## Rb2KPdO2 in No. 58
r²SCAN+rVV10 results
m*h,a: 7.4 m₀
m*h,∥c: 12 m₀
mh* along b: 17 m₀

## AuAlS2 in P2/c
r2SCAN results
effective mass of holes at 5° to the ab-plane normal: 0.19 m₀
mh* (5° from a): 0.70 m₀
mh* along b: 1.0 m₀

## SnH6C2OSF2 in No. 2
r²SCAN+rVV10 results
mh at 11° to [001]: 1.8 m₀
mh* (10° from a): 4.0 m₀
hole effective mass mh* at 8° from the b* axis: 8.2 m₀

## Ag5CuF8 in I-4
r2SCAN results
ab-plane hole mass: 3.0 m₀
m*h,∥c: 10 m₀

## SrPbCr2O8 in No. 164
r2SCAN results
ab-plane hole mass: 2.0 m₀
m*h,∥c: 6.1 m₀

## SrIn2Si2O8 in No. 14
r2SCAN results
m*h,∥c: 2.1 m₀
mh* along b: 27 m₀

## CaAcReO6 in P312
r2SCAN results
ab-plane hole mass: 2.4 m₀
m*h,∥c: 2.1 m₀

## Y2(SO4)3 (yttrium sulphate) in No. 60
r2SCAN results
mh* along b: 8.3 m₀
m*h,∥c: 11 m₀
m*h,a: 20 m₀

## Fe2Se3S in No. 6
r2SCAN results
mh* (12° from a): 0.60 m₀
mh* along b: 1.1 m₀
effective mass of holes at 12° to the ab-plane normal: 1.3 m₀

## ScGaAl2O6 in No. 15
r2SCAN results
[10−1] hole mass: 1.1 m₀
mh* along b: 4.2 m₀
effective mass of holes at 27° to the ab-plane normal: 15 m₀

## NH4FeMo2O8 in No. 62
r²SCAN+U results
m*h,∥c: 1.7 m₀
m*h,a: 6.9 m₀
mh* along b: 26 m₀

## KTl3F6 in No. 14
r2SCAN results
mh* along b: 3.2 m₀
mh* (15° from a): 5.2 m₀
effective mass of holes at 15° to the ab-plane normal: 7.6 m₀

## FrSeF6 in R-3m
r2SCAN results
ab-plane hole mass: 23 m₀
m*h,∥c: 26 m₀

## Sr3In2(PO4)4 in No. 14
r2SCAN results
mh* (10° from a): 12 m₀
mh* along b: 13 m₀
effective mass of holes at 10° to the ab-plane normal: 24 m₀

## BaAuSbTe3 in P21/m
r²SCAN+rVV10 results
mh* along b: 0.29 m₀
m*h,a: 4.1 m₀
hole effective mass perpendicular to the ab plane: 22 m₀

## Li4CoMn3O8 in C2/m
r²SCAN+U results
mh* along b: 1.3 m₀
effective mass of holes at 17° to the ab-plane normal: 1.7 m₀
mh* (17° from a): 4.7 m₀

## Bi3AlTe6 in No. 36
r²SCAN+rVV10 results
m*h,a: 0.39 m₀
m*h,∥c: 0.63 m₀
mh* along b: 2.5 m₀

## C4H6N6O6 in P-1
r²SCAN+rVV10 results
hole effective mass mh* at 11° to the [1−11] axis: 1.5 m₀
mh* (30° from a): 2.4 m₀
hole effective mass mh* at 12° to the [111] axis: 5.2 m₀

## KFePd3O8 in Cm
r2SCAN results
mh* along b: 1.6 m₀
effective mass of holes at 3° to the bc-plane normal: 18 m₀

## CsRb3K2Bi2 in No. 156
r²SCAN+rVV10 results
ab-plane hole mass: 2.9 m₀
m*h,∥c: 3.3 m₀

## KBaNbS4 in No. 62
r²SCAN+rVV10 results
m*h,∥c: 0.77 m₀
mh* along b: 0.91 m₀
m*h,a: 4.8 m₀

## NaSrSb in No. 189
r²SCAN+rVV10 results
ab-plane hole mass: 1.5 m₀
m*h,∥c: 0.22 m₀

## Ruddlesden–Popper Nd2Ti2O5S2
r2SCAN results
ab-plane hole mass: 0.47 m₀

## K2Na2Eu4Ta2O13 in C2/c
r2SCAN results
mh* along b: 19 m₀
m*h,∥c: 32 m₀

## RbNbS6 in Cc
r²SCAN+rVV10 results
mh* (15° from a): 3.2 m₀
effective mass of holes at 15° to the ab-plane normal: 4.4 m₀
mh* along b: 36 m₀

## GaAlSb2 in No. 115
r²SCAN+rVV10 results
ab-plane hole mass: 0.33 m₀
m*h,∥c: 0.33 m₀

## Cs2Cu3HfF12 in R-3m
r2SCAN results
ab-plane hole mass: 16 m₀
m*h,∥c: 10 m₀

## MgScInCl6 in P-31c
r²SCAN+rVV10 results
ab-plane hole mass: 1.1 m₀
m*h,∥c: 0.57 m₀

## NaCaNpBr6 in No. 163
r²SCAN+rVV10 results
ab-plane hole mass: 30 m₀

## HgFeHF6 in No. 1
r²SCAN+U results
hole effective mass mh* at 23° to the [1−10] axis: 2.5 m₀
hole effective mass mh* at 20° to the [101] axis: 3.7 m₀
hole effective mass mh* at 13° to the [11−1] axis: 16 m₀

## RuTeSe in No. 14
r2SCAN results
[10−1] hole mass: 0.37 m₀
[101] hole mass: 0.95 m₀
mh* along b: 1.0 m₀

## Cs2RbH3 in No. 139
r²SCAN+rVV10 results
ab-plane hole mass: 0.76 m₀
m*h,∥c: 1.3 m₀